compound  symmetry  case  method  remark  formation energy E_f [eV]
BiNa₆Sb  P6̄m2, No. 187  neutral missing Na atom (next to 1 Bi, 7 Na and 3 Sb), 24-site supercell, all Δμ = 0 relative to the elemental phases  GGA-PBE  doubtful: it includes the strain energy of another functional's geometry  1.16
dibismuth triselenide  Pnma, No. 62  neutral Bi-on-Se antisite (site 2 of 3), bismuth-rich, 40 atoms/cell  r2SCAN+D4  doubtful: it includes the strain energy of another functional's geometry  1.27
elemental silicon  P1̄, No. 2  neutral vacancy (site 1 of 4), 32-site supercell, all Δμ = 0 relative to the elemental phases  spline MEAM (force field)  -  2.60
K2TiF6  P-3  neutral Ti interstitial, 27-atom cell, from the pure elements  SevenNet-l3i5 (machine-learned potential)  -  0.15
Ga7P4As3  R3  neutral Ga vacancy (site 3 of 3), 42-atom cell, from the pure elements  MACE-MPA-0 (machine-learned potential)  -  2.70
Hf₃N₈Sn₃  R3̄m, No. 166  neutral missing N atom (next to 2 Hf and 2 Sn), 28-site supercell, all Δμ = 0 relative to the elemental phases  PET-OMat-S (machine-learned potential)  -  1.37
Hf2ZrTiO8  I-4  neutral H interstitial, 24-atom cell, from the pure elements  GGA-PBE  doubtful  2.12
Cu  Fm-3m  neutral Cu interstitial, 27-atom cell, from the pure elements  GGA-PBE  -  4.54
ordered Si₀.₅Ge₀.₅  P3m1, No. 156  neutral missing Si atom (next to 4 Si), germanium-rich, 32 atoms/cell  GGA-PBEsol  -  3.11
Ge₃Si₂Sn  P3m1, No. 156  neutral Ge-on-Sn antisite, 24-site supercell, all Δμ = 0 relative to the elemental phases  MACE-MPA-0 (machine-learned potential)  -  -0.20
ditantalum pentoxide  Cm, No. 8  neutral missing O atom (site 11 of 11), tantalum-rich, 42 atoms/cell  r²SCAN  -  0.60
HfWTi2O8  Cmm2  neutral Ti vacancy (site 1 of 2), 24-atom cell, from the pure elements  GGA-PBEsol  doubtful  4.38
Al₂NP  R3m, No. 160  neutral Al self-interstitial, 28-site supercell, all Δμ = 0 relative to the elemental phases  SevenNet-l3i5 (machine-learned potential)  -  1.92
H₃LiMg  R3c, No. 161  neutral Li-on-Mg antisite, 70-site supercell, all Δμ = 0 relative to the elemental phases  PET-OMat-S (machine-learned potential)  -  0.56
beta-MgCl2  P-3m1  neutral Mg vacancy, under +1% of biaxial strain in the (0001) plane, 27-atom cell, Mg-rich  rVV10  -  7.81
AlAu₂Mg  P6₃/mmc, No. 194  neutral missing Al atom, 32-site supercell, all Δμ = 0 relative to the elemental phases  PET-OMAD-S (machine-learned potential)  -  1.49
Pt10HgPbSi2  Pmmm  neutral Si vacancy, 28-atom cell, from the pure elements  SevenNet-l3i5 (machine-learned potential)  -  3.75
lead zirconate titanate 50/50  Pm, No. 6  neutral missing Pb atom, 30-site supercell, all Δμ = 0 relative to the elemental phases  LAK  doubtful: it includes the strain energy of another functional's geometry  4.45
PtS₄Sn  P2/m, No. 10  neutral missing S atom (next to 2 Pt and 1 Sn), (001) biaxial strain ε = -2.25% ({10-10} in hexagonal indices), 24-atom cell, elemental reference states  PET-MAD-S 1.6+D3(BJ) (machine-learned potential)  -  2.15
ZnAl2O4 spinel  Fd-3m  neutral H interstitial, 28-atom cell, from the pure elements  GGA-PBEsol  -  2.77
AlAs₄Ga₄P  Cm, No. 8  neutral missing Ga atom (site 4 of 4), 30-site supercell, all Δμ = 0 relative to the elemental phases  GGA-PBE  doubtful: it includes the strain energy of another functional's geometry  3.48
Ga₂O₈Sc₂Si  C2/m, No. 12  neutral interstitial Li, 39-site supercell, all Δμ = 0 relative to the elemental phases  GGA-PBE  doubtful: it includes the strain energy of another functional's geometry  -0.11
ordered Mg₀.₇₅Zn₀.₂₅O  P4/mmm, No. 123  neutral missing O atom (site 3 of 3), referenced to the elemental phases, 32 atoms per supercell, biaxial ε_∥ = +1.6% in (001)  LAK  doubtful: it includes the strain energy of another functional's geometry  6.11
ordered Hf₀.₂₅Zr₀.₇₅O₂  P4̄2m, No. 111  neutral missing O atom (next to 1 Hf and 1 Zr), 24-site supercell, all Δμ = 0 relative to the elemental phases  DFT-LDA  doubtful: it includes the strain energy of another functional's geometry  6.86